DFT results

Formula	Symmetry	System	Functional	Calculated band gap [eV]	measured
Zr3InC	C2/m	-	sX-LDA	0.00	-
trigonal HfP2O6ClF	#156	-	GW (G0W0 from HSE06)	8.65	-
BaSr2RuO5	Imm2	-	DFT-HSE06	0.00	-
rhombohedral Sr4NiS6	#167	-	DFT-HSE06	1.11	-
orthorhombic K2PdS2(100) slab	#71	7.2-Å-thick slab	PBEsol+DMFT	0.88	-
La4RhAg3	Pmm2	-	LDA+U	0.00	-
orthorhombic samarium oxyfluoride (SmOF)	#62	(001) slab, 3.4-Å-thick slab	HSE12	5.38	-
cubic BaAgSn	#198	-	HISS	0.00	-
ScRh3	Pm-3m	(111) surface, 4.5 Å film	DFT-HSE06	0.00	-
AgAl	-	(100) thin film, approximately 9 Å thick, {110} in cubic notation, with tin replacing the outermost aluminum	DFT-HSE06	0.00	-
cubic cadmium oxide (CdO)	#223	(111) slab, 5.4-Å-thick slab	BLYP	1.13	bulk CdO (Fm-3m): optical gap = 2.5 eV
trigonal PdCo2NiGe2(11-20) slab	#156	4.0-Å-thick slab	PBEsol+SOC	0.00	-